Computed values

Formula  Space group  Functional  Net magnetic moment [μB/atom]
Fe22GaB6 (iron gallium boride)  #216  r²SCAN  1.8
Sc2Th3N6 (scandium thorium nitride)  #12  r²SCAN  0.0
beryllium polonide  #186  r2SCAN+rVV10  0.0
SrCaO4  #123  r²SCAN  0.0
CdBe4Te5 (cadmium beryllium telluride)  #5  r2SCAN+rVV10  0.0
zinc fluoride  #122  r²SCAN  0.0
InVO4  Pnma  r2SCAN+rVV10  0.0
BaBAsO5  #154  r²SCAN  0.0